According to harmonic transition-state theory on rev-vdW-DF2, the reaction ZrF4* + H* → ZrF3* + HF* on Si-terminated ZrSi2(021) (axes c < a < b) (remark: this method missed its lab check on barriers; the path's real top is probably higher; only an estimate, as no saddle converged) has a log10 of the site-normalized forward rate constant in s⁻¹ at unit coverages, 200 °C of -6.9, a log10 of the site-normalized forward rate constant in s⁻¹ at unit coverages, 300 °C of -3.0, a log10 of the site-normalized forward rate constant in s⁻¹ at unit coverages, 400 °C of -0.4 and a lg(k_rev/s⁻¹) at 300 °C, site-normalised, unit coverages of 8.7.

According to rev-vdW-DF2, O2(ads) → 2 O(ads) on the Rh(211) surface with a preadsorbed hfac coverage of 1.7 nm⁻² (1.78 nm² cell, hfac: hexafluoroacetylacetonate) (remark: this method missed its lab check on clean surfaces' barriers; the layer has a lower arrangement that the search missed; the search may have missed a lower arrangement of the layer; any barrier to entering the layer is left out) has a transition-state energy relative to the gas-phase reactant of -1.80 eV.

At the ωB97M-V/SMD//B3LYP-D4 level, hydrolysis of the W–O bond in the WO3 cluster model WO2(OH)-OWO2OH by H2O in aqueous solution (no extra explicit waters, [etchant] = 1 mol/L, by hydrolysis) (remark: this method missed its lab check; includes the metal's uptake of water; the metal may hold too few waters; forms with a further bridge, which can be much lower, were left out) shows a Gibbs energy change ΔG for forming the prereaction complex from the separated reactants at 25 °C of -0.4 kJ mol⁻¹, a Gibbs free energy of activation for W–O bond cleavage at 25 °C relative to the separated reactants of 25.0 kJ mol⁻¹ and a Gibbs energy ΔG of the post-reactive complex relative to the reactants at infinite separation (25 °C) of 23.1 kJ mol⁻¹.

According to r2SCAN, Mg on Ti's site next to Y on Ti's site in anatase TiO2 in I41/amd (charge -1, atom: Mg with 6 O at 1.91 to 2.10 Å, part of the defect) has a QTAIM atomic charge of Mg in the ground state of 1.67 e.

At the HSE06 level, an Ir_B center in boron nitride in F-43m, #216 (using elemental reference phases for the atomic chemical potentials) (remark: a hybrid suits this metal reservoir poorly; not checked against measurements) shows an E_f(q = -2, EF = E_VBM) of 22.07 eV.

At the HSE06 (partly with r²SCAN force constants) + T-matrix and Boltzmann transport level, Nb on Si's site in 4H-SiC in P63mc (4H polytype, quasi-cubic (k) Si site, neutral, 1 unpaired electron, 1e20 defects/cm³) (remark: the same calculation in r2SCAN missed its lab check; leaves out scattering by the defect's spin or reorientation; rough, as its electronic state depends on the k-points; the force constants are rough) shows an average inverse phonon lifetime due to defects at 2 THz of 14 ns⁻¹, an average inverse phonon lifetime due to defects at 3 THz of 39 ns⁻¹, an average inverse phonon lifetime due to defects at 4 THz of 250 ns⁻¹, an average inverse phonon lifetime due to defects at 6 THz of 150 ns⁻¹, an average inverse phonon lifetime due to defects at 8 THz of 100 ns⁻¹ and an average inverse phonon lifetime due to defects at 12 THz of 87 ns⁻¹.

At the r²SCAN+rVV10 level, initially unpassivated GaN(10-10) with hydrogen adsorbed to an areal density of 2.0 atoms/nm² (surface unit cell of 0.99 nm²) shows a highest occupied state of the slab's upper half relative to the vacuum level of -5.85 eV and a CBM of the slab's upper half vs. vacuum of -3.80 eV.

According to optB86b-vdW on r²SCAN geometries, migration of the palladium interstitial in columbium in Im-3m, #229 (remark: not checked against measurements; activation energies built on it missed their lab check) has a migration barrier in all three dimensions of 0.21 eV.

At the HSE06 on r²SCAN geometries level, an O atom (bonded to 3 In and 1 Ga at 2.00 to 2.32 Å) in amorphous In-Ga-O with In:Ga = 1:2 (melt-quench model no. 7, without defects) (remark: such values missed their lab check; a learned potential made the glass; the sign means little, as η is near 1) shows a ¹⁷O C_Q of -2.04 MHz.

According to HSE06 on r²SCAN geometries, an O atom (bonded to 2 In and 2 Zn; 3.24 Å from the defect) at an O vacancy holding one H (charge -1; as H on metal; the missing O was bonded to 4 Zn; nearest metals Zn at 1.7 Å, Zn at 1.7 Å, Zn at 1.9 Å, Zn at 2.3 Å and Zn at 3.2 Å) in amorphous In-Zn-O with In:Zn = 1:2 (remark: such values missed their lab check; a learned potential made the glass; it may ionize in a larger cell; metals trap two of the electrons, and in HSE06 such forms are almost never as stable as charge +1) has a ¹⁷O C_Q of 3.36 MHz.

According to r2SCAN, Ge-site In at a perfect (undissociated) screw dislocation in germanium in Fd-3m, #227 (Burgers vector 1/2⟨110⟩, line along ⟨110⟩, core structure: glide set, reconstructed with a double period, one defect per 16.1 Å of line) has a shortest interatomic distance from In in the bulk crystal (charge state -1) of 2.56 angstrom and a q_Löwdin(In), bulk, defect charge -1 of 0.05 e.

According to r²SCAN+rVV10//rev-vdW-DF2, the reaction Ir(MeCp)(cod)* → Ir(cyclo[CCH2CH2CHCHCH2CH2CH])(MeCp)* + H* on Ir(211) precovered with 5.5 H per nm² (1.82 nm² cell, cod: 1,5-cyclooctadiene) (remark: the same calculation in rev-vdW-DF2 missed its lab check on clean surfaces' barriers; the barrier may be far too high, as the path may not begin at the reactant's lowest pose; it binds differently on the clean surface) has a TS energy shift, covered minus clean surface, gas-referenced of 1.59 eV.

At the HSE06-D3(BJ)//r²SCAN+rVV10 level, the reaction Sn(HCOO)* + F* + HCOOH(g) → Sn(HCOO)2* + HF(g) at a top Sn atom (originally bonded to 6 F) on SnF4(001) (1.65 nm² cell) (remark: not checked against measurements) shows a ligand uptake energy (negative = exothermic) of 0.14 eV.

According to HSE06-D3(BJ) on r²SCAN+rVV10 geometries, an antiparallel bilayer of MgBr2 on SnSe2 in AbC AcB stacking (sites lettered from the bottom, anions in capitals, strained to a common lattice) (remark: not checked against measurements) has a change in electrostatic potential from the bottom vacuum to the top vacuum of 97.0 mV.

At the RPBE on rescaled r²SCAN geometries level, an added nitrogen atom in amorphous W36Si14N50 (single cell, highest saddle point on the lowest-barrier percolation path, W neighbors at 1.78, 1.95 and 2.42 Å, no ZPE correction) (remark: not checked against measurements; an unconverged hop may be higher; exchange with the host's own atoms wasn't searched, and may be easier; for H in metallic glasses such barriers are mostly above the measured ones; a learned potential made the glass) shows a permeability activation energy EΦ per atom referenced to N2(g) of 2.49 eV and an activation energy for diffusion of 3.71 eV.

According to r²SCAN ΔSCF, a Nb_Mo center in 2H-moly disulfide (2H polytype, at the measured lattice, charge -1, atom: Mo with 6 S at 2.40 to 2.41 Å, 3.2 Å from the defect) (remark: such values missed their lab check, which had only other elements) has a Mo 3d core-level shift relative to the perfect crystal of -0.49 eV, a Mo 3d initial-state CLS vs. defect-free bulk of -0.49 eV and a final-state relaxation contribution to the Mo 3d BE shift from the perfect-lattice value of 0.00 eV.